rhombohedral ordered HgS0.25Te0.75 in R3m, #160; PET-OMat-S (machine-learned potential); V/N 34.4 Å³/atom
rhombohedral Mg2Mn5Se2Te5 in R3m, #160; PBEsol (remark: not the ground state); net spin moment 1.76 Bohr magnetons per atom
Heusler HfAu2In; SevenNet-l3i5 (machine-learned potential) (remark: without LO-TO splitting); top zone-centre optical mode 119 1/cm
orthorhombic ordered In0.75Ga0.25P0.5As0.5 in Amm2, #38, [100]–[010] shear strain: +1.12%; evGW@r2SCAN; calculated bandgap 0.86 eV
Zr4Mo in C2/m; r2SCAN; mean Zr-site bond distance (CN = 14) 3.262 Å
rhombohedral B5P2AsSb2 in R3m, #160; r2SCANh; calculated bandgap 0.99 eV
MnCoNi10 in C2/m; optB88-vdW (remark: doubtful: it includes the strain energy of another functional's geometry); ΔEf -0.03 eV per atom
monoclinic ordered Si2.5Ge1.5C in Cm, #8; r2SCAN (remark: without LO-TO splitting); top zone-centre optical mode 748 1/cm
trigonal Ni2Zn2Ge in P-3m1, #164; RPA@PBEsol (remark: doubtful: it includes the strain energy of another functional's geometry); ΔEf -0.22 eV per atom
KN3 in R-3m; LDA; lowest optical phonon frequency at Γ (imaginary shown as negative) 142.7 1/cm
rhombohedral La2PbSnO6 in R-3, #148; LDA; average electron effective mass 0.89 mₑ
tetragonal Pt4Pd3Si in I4/mmm, #139, [110]–[001] shear strain: +2.25%; PET-OMat-S (machine-learned potential); lowest optical phonon frequency at Γ (imaginary shown as negative) 61.84 1/cm
BeCdSe2 in Cm; PBE0; calculated bandgap 3.14 eV
BaAuIn2Ge in I4mm; HSE06; lowest optical phonon frequency at Γ (imaginary shown as negative) 57.97 1/cm
WS2 in P63/mmc, on the lattice of WSe2; r2SCAN+rVV10; nearest-neighbor distance averaged over all atoms 2.443 Å; mean S-site bond distance (CN = 3) 2.443 Å
monoclinic Ta4NbW in C2/m, #12, biaxial ε∥ = +1.6%, (010) plane; rev-vdW-DF2; V/N 17.9 Å³/atom
CsGaS2 in R-3m; r2SCAN; lowest optical phonon frequency at Γ (imaginary shown as negative) 56.66 1/cm; average electronic part of the relative permittivity 5.845; directionally averaged long-wavelength refractive index 2.418; optical birefringence (extraordinary minus ordinary) -0.161
tetragonal Nb2TiCN2 in I4/mmm, #139; PET-OMat-S (machine-learned potential); V/N 10.9 Å³/atom
rhombohedral Zr3N2 in R-3m, #166, at p = 1.5 GPa; HSE06 (remark: doubtful: the average over energy may be far from the value at the Fermi level itself, and can even change the other way); N(E) within ~0.2 eV of EF 0.293 states/eV per atom
cubic magnesium telluride in F-43m, #216; PBEsol on HSE06 bands + spin-orbit coupling; directionally averaged electron mobility at 300 K 436.9 cm2/V·s; electron mobility μe in the loading direction at T = 300 K 436.9 cm2/V·s; mean transverse electron mobility (⊥ to the loading axis, 300 K) 436.9 cm2/V·s; directionally averaged hole mobility at 300 K 30.60 cm2/V·s; hole mobility along the stress direction at 300 K 30.60 cm2/V·s; mean hole mobility transverse to the applied stress at 300 K 30.60 cm2/V·s
orthorhombic RbNa2H3 in Immm, #71; PET-MAD-S 1.6 (machine-learned potential); V/N 17.9 Å³/atom
hexagonal YScAl6 in P-6m2, #187; r2SCAN+SOC; V/N 18.5 Å³/atom
orthorhombic Ag2ZnIn in Cmmm, #65; revTPSS; N(E) within ~0.2 eV of EF 0.267 states/eV per atom; Fermi-surface average of vF 10.79 10⁵ m/s
HfNb3S6 in R-3; PBEsol; V/N 20.3 Å³/atom